DFT results

Q: What does r²SCAN+U give for a neutral O vacancy in KCoO2 in P4/nmm (O-rich)?
A: The defect formation energy is 3.31 eV.

Task: estimate the r²SCAN+U result for a neutral O vacancy in ZnMnO3 in R-3 (O-rich).
Answer: defect formation energy 3.21 eV

Q: What does r2SCAN give for a neutral Al vacancy in NaAlSe2 in I4/mcm (Al-rich)?
A: The defect formation energy is 4.88 eV.

Task: estimate the r²SCAN+rVV10 result for V_Se^0 in SnMo6Se8 Chevrel phase (Se-rich).
Answer: defect formation energy 2.24 eV

Task: estimate the r2SCAN result for V_O^0 in GdCuO2 in R-3m (O-rich).
Answer: defect formation energy 5.44 eV

Task: estimate the r²SCAN+U result for V_O^0 in spinel NiMn3O8 in P4332 (O-rich).
Answer: defect formation energy 2.23 eV

Q: What does r2SCAN give for V_O^0 in calcium ferrate(IV) (CaFeO3) in Imma (O-rich)?
A: The defect formation energy is 1.74 eV.

Q: What does PBEsol give for V_O^0 in cubic double perovskite strontium aluminum niobate (O-rich)?
A: The defect formation energy is 6.46 eV.

Task: estimate the r²SCAN+U result for V_O^0 in LiLa2FeO6 in R-3 (O-rich).
Answer: defect formation energy 1.82 eV

Task: estimate the r²SCAN+U result for V_O^0 in gillespite-type CaCrSi4O10 (O-rich).
Answer: defect formation energy 5.71 eV

Task: estimate the r2SCAN result for V_Si^0 in sodium trisilicate (Na2Si3O7) in C2/c (Si-rich).
Answer: defect formation energy 11.78 eV

Q: What does r2SCAN give for V_B^0 in LiAl3O(BO4)(BO3) in P21/m (B-rich)?
A: The defect formation energy is 10.04 eV.